Simulation summary

crystal; space group; case; method; net atomic charge of W from Bader analysis, defect charge state +2 [e]; net atomic charge of W from Bader analysis, defect charge state +1 [e]
ordered In0.25Al0.75P; P-43m, #215; W replacing Al, ordered phase of the alloy; r2SCAN; 1.26; 1.17